Q: What does PET-OMat-S+D3(BJ) (machine-learned potential) give for monoclinic BaCaSr2Zn2Bi4 (space group Cm, #8)?
A: The bulk modulus is 31 GPa.

Q: What does r2SCAN meta-GGA give for a neutral Co vacancy (V_{Co}) in tetragonal CoGa4Al intermetallic (space group I4/mcm, #140) (cell size N_atoms = 24)?
A: The density of states within about 0.4 eV of the Fermi level is 0.340 states/eV per atom.

Task: estimate the r2SCAN meta-GGA result for Cd substituting for In in InGa4AlP6 (space group C2) (1 in 4).
Answer: lattice constant a 5.531 Å, lattice constant b 16.56 Å, lattice constant c 5.531 Å, mean distance from the doped site to its 4 nearest neighbours 2.509 Å and change in volume per atom -0.155 %

Task: estimate the DFT-LDA result for a (10-10)-oriented surface of trigonal Pd3AgCu2 intermetallic (space group P-3m1, #164) (4.7 Å thick layer).
Answer: work function 5.17 eV